Ag6Rh2ScMg7 [I4mm] by r2SCAN meta-GGA => formation energy -0.35 eV atom⁻¹
ScNiSn [F-43m] by PET-OMat-S (machine-learned potential) => formation energy -0.61 eV atom⁻¹
In4GaAs4N [I4/m] by DFT-LDA (remark: doubtful: it includes the strain energy of another functional's geometry) => formation energy 0.00 eV atom⁻¹
YRu4P2 [P42/mnm] by r2SCAN-L (remark: doubtful: it includes the strain energy of another functional's geometry) => formation energy -0.68 eV atom⁻¹
In2ZnPd2 [P4/mbm] by rev-vdW-DF2 (remark: doubtful: it includes the strain energy of another functional's geometry) => formation energy -0.39 eV atom⁻¹
Ru3TiP2 [Pmc21] by r2SCAN meta-GGA => formation energy -0.83 eV atom⁻¹
Au2SbTe [R-3m] by DFT (PBEsol) => formation energy -0.05 eV atom⁻¹
Y4InS3 [I4/mmm] by PET-MAD-S 1.6 (machine-learned potential) => formation energy -1.80 eV atom⁻¹
NiMnSe4 [C2/m] by r2SCAN+rVV10 (remark: doubtful: it includes the strain energy of another functional's geometry) => formation energy -0.47 eV atom⁻¹
SrCaPd6Ga [Cm] by DFT-LDA (remark: doubtful: it includes the strain energy of another functional's geometry) => formation energy -0.59 eV atom⁻¹
Zn4FeSc5 [P4/mmm] by HSE06 hybrid DFT (remark: doubtful: it includes the strain energy of another functional's geometry) => formation energy -0.25 eV atom⁻¹
AlIn6As6Sb [R3m] by MS2 (remark: doubtful: it includes the strain energy of another functional's geometry) => formation energy -0.22 eV atom⁻¹
Fe2Ni3Pt4 [Fmm2] by r2SCAN meta-GGA (remark: doubtful: it includes the strain energy of another functional's geometry) => formation energy -0.23 eV atom⁻¹
Mg6Ba2Ge3 [P-62m] by SCAN+rVV10 (remark: doubtful: it includes the strain energy of another functional's geometry) => formation energy -0.38 eV atom⁻¹
Sn2Si7C3 [Cm] by DFT (PBEsol) => formation energy 0.40 eV atom⁻¹
Pt2HfMgSb2 [I-42d] by mBEEF (remark: doubtful: it includes the strain energy of another functional's geometry) => formation energy -1.05 eV atom⁻¹
ZrSnSiGeO8 [I-4m2] by BLYP => formation energy -2.32 eV atom⁻¹
SnAg2Ba2 [C2/c] by r2SCAN+D3(BJ) (remark: doubtful: it includes the strain energy of another functional's geometry) => formation energy -0.48 eV atom⁻¹
ordered Ta0.5Nb1.5NiSi2 [Cm] by RPA@r2SCAN => formation energy -0.67 eV atom⁻¹
Pt2AgB [P21/m] by r2SCAN+SOC (remark: doubtful: it includes the strain energy of another functional's geometry) => formation energy -0.19 eV atom⁻¹
ordered Hf0.5Zr0.5WAg [Imma] by BEEF-vdW (remark: doubtful: it includes the strain energy of another functional's geometry) => formation energy 0.01 eV atom⁻¹
Ga2In6NAs7 [P1] by DFT (PBEsol) => formation energy -0.05 eV atom⁻¹
PtTe2 [P63mc], sheet, 1L by PET-OMAD-S (machine-learned potential) (remark: doubtful: it includes the strain energy of another functional's geometry) => formation energy -0.26 eV atom⁻¹
ZrRuGe [Pnma] by r2SCAN meta-GGA => formation energy -0.81 eV atom⁻¹